Ir(CH2CHCHCH2)Cp → O$_2$ → H$_2$ thermal ALD of Ir on Ir(211), doses: 10 Pa for 2 s then 100 Pa for 10 s then 100 Pa for 10 s, with 5 s purges by a mean-field microkinetic model on rev-vdW-DF2 (worse than guessing on published processes) (remark: this model missed its lab check; every site acts as a step edge in the model; the precursor already loosens a ligand as it lands; the model has no sink for the precursor's carbon, so any that stays limits growth; the precursor may go on decomposing, so the real window may end far lower; the film may be impure; by-products leave only because the model's crowding weakens their binding) => lowest temperature of the ALD window (scanned from 50 to 400 °C) 225 °C